When one Cl atom on free-standing monolayer h-BN with a divacancy (at its landing site) is calculated with r²SCAN+rVV10 (remark: bonds of the sheet break open), the distance from the midplane of the sheet is 1.20 angstrom, the net atomic charge of Cl from Bader analysis is -0.69 e, the magnetic moment in the PAW sphere of Cl is 0.00 μB, the closest Cl···B contact distance between guest and sheet is 1.87 angstrom, the maximum displacement magnitude u_max among sheet atoms is 0.72 angstrom and the total spin magnetic moment is 1 Bohr magnetons.

When one Rh atom on free-standing monolayer 1H-WS2 with one W vacancy (at its deepest site) is calculated with r²SCAN+rVV10, the distance from the sheet's mid-plane is 0.22 angstrom, the net atomic charge of Rh from Bader analysis is 0.36 e, the Hirshfeld-partitioned spin magnetization on Rh is 0.11 Bohr magnetons, the total magnetic moment is 1 Bohr magnetons, the minimum Rh–S distance is 2.28 angstrom and the minimum Rh–W distance is 2.83 angstrom.

We ran r²SCAN+rVV10 on single K atom on a freestanding h-BN monolayer with a tetravacancy made by removing one boron atom and its three nearest neighbours (transition-state structure for through-plane migration across the sheet) and found that its distance from the sheet's mid-plane is 0.00 angstrom, its net atomic charge of K from Bader analysis is 0.70 e, its Hirshfeld-partitioned spin magnetization on K is 0.09 Bohr magnetons, its total magnetic moment is 1 Bohr magnetons, its minimum K–B distance is 2.41 angstrom and its minimum K–N distance is 2.62 angstrom.

We ran r²SCAN+rVV10 on one Ir atom on free-standing graphene with a single C vacancy under 2% biaxial tensile strain (at its adsorption site) (remark: this method missed its lab check) and found that its distance from the sheet's mid-plane is 1.13 angstrom.

We ran r²SCAN+rVV10 on lone vanadium atom on a free-standing one-layer 1H-MoS2 membrane with a small pore of two neighbouring missing S columns (at its adsorption site) (remark: this method missed its lab check) and found that its distance from the sheet's mid-plane is 1.57 angstrom.

We ran r²SCAN+rVV10 on Ni adatom on suspended single-layer 1H-MoS2 with a single Nb_Mo substitution (transition-state structure for through-plane migration across the sheet) (remark: the path crosses beside the opening) and found that its distance from the sheet's mid-plane is 0.00 angstrom, its net atomic charge of Ni from Bader analysis is 0.26 e, its Hirshfeld-partitioned spin magnetization on Ni is 0.21 Bohr magnetons, its total magnetic moment is 1 Bohr magnetons, its minimum Ni–Mo distance is 2.20 angstrom and its minimum Ni–S distance is 2.38 angstrom.

We ran r²SCAN+rVV10 on one Mo atom on free-standing monolayer 1H-MoSe2 with a vacancy of one Mo and all its six Se neighbours (transition-state structure for through-plane migration across the sheet) and found that its distance from the sheet's mid-plane is 0.36 angstrom, its net atomic charge of Mo from Bader analysis is 0.59 e, its Hirshfeld-partitioned spin magnetization on Mo is 0.47 Bohr magnetons, its total magnetic moment is 0 Bohr magnetons, its minimum Mo–Se distance is 2.49 angstrom and its d_min(Mo-Mo) is 2.51 angstrom.

We ran r²SCAN+rVV10 on lone lithium adatom on suspended monolayer 1H-MoS2 with a molybdenum monovacancy (transition-state structure for through-plane migration across the sheet) and found that its distance from the sheet's mid-plane is 1.94 angstrom, its net atomic charge of Li from Bader analysis is 0.87 e, its Hirshfeld-partitioned spin magnetization on Li is 0.00 Bohr magnetons, its total magnetic moment is 1 Bohr magnetons, its minimum Li–S distance is 2.21 angstrom and its sheet deformation energy is 0.45 eV.